Simulation summary

Crystal & Case & Functional & Remark & Change in the ferromagnetic slab's spin moment on coating [μB per molecule] \\
\hline
bare Co(0001) & ordered monolayer of the amine C18H39N (R-NH2 → RNH2*, R = octadecyl), 3.81 molecules per nm², 1 per cell & rev-vdW-DF2 & not checked against measurements; uncertain by about 0.2 μB & -0.2 \\